Crystal; Symmetry; Case; Theory; Remark; Electron effective mass m* [m₀]
BaLaAlO₄; Imma; -; PBEsol; -; 0.59
Cd3Be2Se5; Imm2; -; PBEsol; -; 0.13
Cd₃Zn₃S₂Se₄; Pm; -; r²SCAN; -; 0.13
Ba2Sc2O5; P4/mmm; at 9 GPa; PBEsol; -; 0.67
ScGeSbS₄; R3m; -; rev-vdW-DF2; doubtful: the gap is so narrow that the bands may be inverted; 0.92
NaCaIrH₆; P4/nmm; (001) plane strained biaxially by +1.6%, remaining dimensions unchanged; MS-B86bl; -; 0.58
Mg₂SnSiN₄; I4̄2m; -; PBEsol; -; 0.23
LiZnCdGaSe₄; I4̄; -; GLLB-SC; -; 0.17
Cd2Be3S5; I-4m2; -; MS0; -; 0.29
Au2CdSiSe4; I-42m; -; HSE06; -; 0.06
CCl₂F₃I; Cmce; under uniaxial strain of +2.4% in the [001] direction; HSE06+D3(BJ); -; 3.00
C₆H₂Cl₂O₄; P2₁/c; -; rVV10; -; 3.20
LiNbO3-type MgTiO₃; -; under uniaxial strain of +1.5% in the [11̄00] direction; r2SCAN+rVV10; doubtful; 1.85
Sn2SSe; -; sheet; SCAN; doubtful; 0.15
Ba2MgHgO4; P2/m; -; PBEsol; doubtful; 1.16
CaH4O2Br2; C2/m; -; SG4; -; 0.44
α-Al₄SiC₄; -; (0001) plane strained biaxially by -3%, remaining dimensions unchanged; PBEsol; -; 0.33
Hg₂Mg₃S₄Se; R3m; [112̄0]–[0001] shear strain: +4.5%; WC; doubtful: the differences between the cells may be largely numerical noise or rounding; 0.11
LaBr3; R-3; on the lattice of YBr3; r2SCAN+D3(BJ); -; 1.88
Ba₂TlNbO₆; R3̄; under uniaxial strain of -0.8% in the [0001] direction; HSE06; -; 0.35
In₂Ga₃Al₂P₇; R3m; -; PBEsol; doubtful; 0.13
C₈H₅BrN₂O₆; P1̄; -; LDA; doubtful; 8.66
CH4N2Se; P-421m; -; rVV10; -; 1.78
Ag3Zn2F7; I4/mmm; at 16 GPa; optB88-vdW; -; 0.40